Calculated properties

ordered AlSb0.5As0.5 (space group P-4m2), Al-site Au (AuAl), an ordered alloy by HSE06 hybrid DFT → distance from the Au atom to its nearest neighbour, As (charge 0) 2.53 Å, displacement of the Au atom from the lattice site (charge 0) 0.17 Å, distance from the Au atom to its nearest neighbour, As (charge -1) 2.53 Å, displacement of the Au atom from the lattice site (charge -1) 0.15 Å, distance from the Au atom to its nearest neighbour, As (charge -2) 2.52 Å, displacement of the Au atom from the lattice site (charge -2) 0.16 Å